Calculated properties

bare (001)-oriented monoclinic HfO2 surface, ordered monolayer of the sulfonic acid C18H38O3S (R-SO3H → RSO3* + H*, R = octadecyl, H* on a surface anion), 2.53 molecules per square nanometre, with 2 in the computational cell by BEEF-vdW on rev-vdW-DF2 geometries (remark: not checked against measurements; includes a rearrangement of the surface) → energy change per molecule on reaction of the gas with the uncoated surface (negative if energy is released) -3.64 eV
aqueous-phase scission of the molybdenum–oxygen bond in MoO2(OH)-OMoO2OH (a molecular model for MoO3) by the H2PO4⁻ ion, with 3 extra explicit water molecules and 1 M etchant, route where the new group first attaches to the metal by B3LYP-D4/C-PCM (remark: this method missed its lab check; the vibrations don't confirm a saddle; the metal has fewer neighbors than in many solids, so may react far more easily than its film; the metal may hold too few waters; ωB97M-V's barriers on metals are below measured ones; forms with a further bridge, which can be much lower, were left out) → ΔG at 25 °C from the lower to the upper of the two points defining the ωB97M-V barrier 32.3 kJ/mol
non-crystalline In–Ga–Zn oxide with [In]:[Ga]:[Zn] = 10:1:1, Ga atom (bonded to 4 O; 3.62 Å from the defect) at an O vacancy (charge +2; the missing O was bonded to 2 In, 1 Ga and 1 Zn; nearest metals Zn at 1.9 Å, In at 2.3 Å, In at 2.5 Å, Ga at 2.5 Å and Ga at 3.6 Å) by r²SCAN (remark: such values missed their lab check; a learned potential made the glass; the sign means little, as η is near 1) → C_Q(⁷¹Ga) -14.9 MHz, asymmetry ηQ of the quadrupole coupling tensor 0.94
gaseous SbH2(NMe2), name: (dimethylamido)dihydridoantimony by ωB97X-D3(BJ) → zero-point energy 2.624 eV
amorphous SiO2 surface of 4.1 OH/nm² carrying the O-MoO2Br* product of the MoO2Br2 step O-H* + MoO2Br2 → O-MoO2Br* + HBr, reaction MoO2Br* + H2 → MoHO2* + HBr, A = 1.45 nm² per cell by r²SCAN+rVV10 (remark: one patch of a glass that a learned potential made; the reference surface relaxed to a lower form; the slab has a lower form) → length of the Mo-H bond created by the reaction, measured in the product 1.72 Å
H at a subsurface interstitial site of Al-terminated Al3Ta(110), 1.4 × 10¹⁴ H atoms/cm², most stable position down to a depth of 2.15 Å by r²SCAN+rVV10 on rescaled rev-vdW-DF2 geometries (remark: the same calculation in rev-vdW-DF2 missed its lab check on pure metals) → absorption energy of H relative to ½ H2(g) (negative = exothermic) 0.47 eV, relative energy vs. surface H 0.45 eV
Al0.75Sc0.25N:Ga (16.7 cat%), layered hexagonal structure with the layers fixed flat, in-plane lattice fixed to that of wurtzite (0001) at -3% biaxial strain, one Al28Sc12Ga8N48 special quasirandom structure by LDA (remark: not checked against measurements) → total energy difference with respect to the wurtzite-phase film 545.1 meV per formula unit
reaction MoH2Cp2* → MoH2(cyclo[CCHCHCHCH])(Cp)* + H* on Si-terminated tetragonal MoSi2(112) by harmonic transition-state theory on r²SCAN+rVV10//rev-vdW-DF2 (remark: the same calculation in rev-vdW-DF2 missed its lab check on barriers; the surface itself rearranges; the barrier may be too low, as DFT didn't follow the whole path; a much lower path may exist) → log₁₀ of the forward rate constant kf (s⁻¹) at 200 °C 0.2, log₁₀ of the forward rate constant kf (s⁻¹) at 300 °C 2.4, log₁₀ of the forward rate constant kf (s⁻¹) at 400 °C 3.9, log10 of the reverse rate constant in s⁻¹ at 300 °C, per site at unit coverages -8.8, log10 of the reactive sticking probability at 300 °C -2.8
two-atom system of uncharged Mg and Sn in free space, lowest-lying state found, unrestricted orbitals by scalar-relativistic PBE0 (remark: unlike r2SCAN's) → net number of unpaired electrons at 0.9 Å 0.00
O segregated at the Σ5 (310)[001] symmetric tilt grain boundary in fcc Al, 1.01 nm² per solute atom by PBEsol (remark: only its sign in r2SCAN was checked against measurements) → Rice-Wang change in work of separation per solute atom, solute at its most stable site on either fracture surface (negative if embrittling) -0.32 eV
Ge(111), with one Cl on each top Ge atom, etch step (*Ge)3GeCl + H2O(g) → (*Ge)2GeCl(OH) + *GeH (H2O breaking the Ge-Ge back bond), 1.25 nm² cell by transition-state theory on rev-vdW-DF2//r²SCAN+rVV10 (remark: r2SCAN+rVV10 missed its lab check on barriers) → log10 reaction rate (s⁻¹ per free site, from gas, 1 Torr, 25 °C) -31.2, log10 reaction rate (s⁻¹ per free site, from gas, 1 Torr, 250 °C) -17.0, log10 reaction rate (s⁻¹ per free site, from gas, 1 Torr, 600 °C) -9.3, decadic logarithm of the barrier-crossing rate constant in s⁻¹ from the adsorbed state at 25 °C -24.9
tetragonal Pd2Be (space group I4/mmm, tetragonal) by r²SCAN+SOC + Boltzmann transport (remark: the same calculation in r2SCAN missed its lab check) → ρph along the a axis at 673 K 7.37 uOhm cm, electron-phonon resistivity at 673 K along [001] 12.0 uOhm cm, average electrical resistivity over crystal directions at 673 K, phonon scattering only 8.46 uOhm cm
underdense amorphous InGaZnO4 of density 5.53 g/cm³, O atom (neighbours Ga at 1.88 Å (which has 4 O), Zn at 1.96 Å (4 O), In at 2.40 Å (6 O), In at 2.41 Å (6 O)), quenched structure 3, no defects by HSE06 ΔSCF on r²SCAN geometries (remark: not checked against measurements; a learned potential made the glass) → O 1s core-level binding energy shift relative to the O average in the defect-free film -0.25 eV
gaseous trimethoxo(pentamethylcyclopentadienyl)titanium (Ti(C5Me5)(OMe)3), C atom (bonded to 3 H and O; one of 3 alike), isolated molecule by r²SCAN on r²SCAN+rVV10 geometries → initial-state Bader charge of C (no core hole) 0.57 e, C Bader charge (core-hole state, incl. hole charge) -0.53 e, spread of the C 1s initial-state shifts across like atoms (highest minus lowest) 0.42 eV
hydrogenated amorphous silicon carbide (SiC:H) with 42% H by HSE06 on r²SCAN+rVV10 cells (remark: the glass is a bond-switching model) → theoretical bandgap including band-tail states 3.70 eV
amorphous In-Ga-Zn oxide (In:Ga:Zn = 2:1:2), In atom (bonded to 6 O at 2.09 to 2.40 Å), defect-free, quenched sample 3 by LAK on r²SCAN geometries (remark: such values missed their lab check, which had only other elements; a learned potential made the glass; the sign means little, as η is near 1) → ¹¹⁵In quadrupolar coupling constant C_Q 158 MHz
bare wurtzite ZnO(10-10), surface Zn atom (bonded to 3 O, and to O of the adsorbate; 0.1 Å above the adsorbate-free surface's top heavy atom; one of 2 alike) beside the adsorbed product of the step MoO2Cl* → MoO2* + Cl* (earlier: MoO2Cl2 dissociates at its bond to Cl), coverage 0.75 per nm² by PBEsol ΔSCF on r²SCAN+rVV10 geometries (remark: its lab check passed, but had no case like this; the product may have lower forms) → ΔBE(Zn 2p3/2) vs. the substrate peak -0.04 eV
pristine RuAl(110), surface Ru atom (bonded to 6 Al and 4 Ru, and to Cl of the adsorbate; 0.1 Å above the adsorbate-free surface's top heavy atom; one of 4 alike) beside intact adsorbed WCl6, adsorbate coverage of 1.00 per nm² by r²SCAN ΔSCF on r²SCAN+rVV10 geometries (remark: its lab check passed, but had no case like this; at best metastable, as a reacted form is lower) → ΔBE(Ru 3d5/2) vs. the substrate peak -0.08 eV, initial-state component of the Ru 3d5/2 binding energy shift with respect to the substrate line 0.03 eV, final-state relaxation term in BE(Ru 3d5/2) − BE(substrate Ru 3d5/2) -0.11 eV
lone Se atom on a substrate-free monolayer of hexagonal BN with one vacant B site by transition-state theory on RPBE-D3(0) on r²SCAN+rVV10 geometries (remark: not checked against measurements; only between two bound sites, not for getting free; leaving the opening costs more; rough, by a factor of ten or more; no tunnelling) → log₁₀ of the rate in s⁻¹ of crossing the membrane's permeation barrier from the landing site (T = 25 °C) -45.2, log₁₀ of the rate in s⁻¹ of crossing the membrane's permeation barrier from the landing site (T = 400 °C) -13.0
H2SO4-mediated Ta–O bond scission in the Ta2O5 model cluster TaO(OH)2-OTaO(OH)2 in water, via initial addition of the incoming ligand to the metal, 1 M etchant as a preformed complex, 3 added explicit waters by ωB97M-V/C-PCM//B3LYP-D4 (remark: this method missed its lab check; in ωB97M-V/SMD it lies below a neighboring minimum, so is no barrier from that side; includes the metal's uptake of water; the metal may hold too few waters; forms with a further bridge, which can be much lower, were left out) → ΔG(TS3, H transfer) vs. separated reactants at 25 °C -131.5 kJ/mol
zinc-blende aluminum monophosphide (space group F-43m, cubic), Ni at an interstitial site (Ni_i) by r²SCAN with HSE06 band edges (remark: a lower state may be missing) → ZPL energy for electron capture by the +1 charge state 1.53 eV, relaxation energy E_rel (electron capture, initial charge +1) 0.22 eV, average phonon energy ⟨ħω⟩ for electron trapping at a defect of charge +1 42 meV, lower bound on the HR factor for electron capture at charge +1 5.1, classical NMP barrier (e⁻ capture, initial charge state +1) 1.99 eV, emission bandwidth at room temperature for electron capture by a center of charge +1 0.27 eV
β-Si3N4(0001) with 6.0 NH2 and 6.0 NH per nm², etch step (*N)2(*NH)Si(SH) + H2O(g) → (*N)2Si(OH)(SH)···*NH2 (H2O adding across the Si-N back bond (to *NH)), 1.50 nm² cell by transition-state theory on rev-vdW-DF2//r²SCAN+rVV10 (remark: r2SCAN+rVV10 missed its lab check on barriers) → log10 reaction rate (s⁻¹ per free site, from gas, 1 Torr, 25 °C) -20.8, log10 reaction rate (s⁻¹ per free site, from gas, 1 Torr, 250 °C) -11.2, log10 reaction rate (s⁻¹ per free site, from gas, 1 Torr, 600 °C) -6.0, decadic logarithm of the barrier-crossing rate constant in s⁻¹ from the adsorbed state at 25 °C -16.2, decadic logarithm of the barrier-crossing rate constant in s⁻¹ from the adsorbed state at 250 °C -4.2, decadic logarithm of the barrier-crossing rate constant in s⁻¹ from the adsorbed state at 600 °C 2.1
the reaction Ru(tmm)(CO)3(g) + 5/2 HCHO(g) → Ru(s) + 2 C2H4(g) + 11/2 CO(g) + 3/2 H2(g), tmm: trimethylenemethane by RPBE//rev-vdW-DF2 (remark: this method missed its lab check, putting depositions too far uphill) → ΔE_elec of reaction 3.08 eV, Gibbs free energy of reaction at 200 °C and 1 bar partial pressure of each gas -1.22 eV, Gibbs free energy of reaction at 300 °C and 1 bar partial pressure of each gas -2.01 eV, Gibbs free energy of reaction at 400 °C and 1 bar partial pressure of each gas -2.79 eV
gas-phase dissociative ionization e⁻ + Rh(allyl)(CO)3 → Rh(allyl)(CO)2 + CO⁺ + 2 e⁻ by r²SCAN-D4//ωB97X-D3(BJ) (remark: not checked against measurements) → minimum energy thermochemically required for the reaction at 0 K 14.46 eV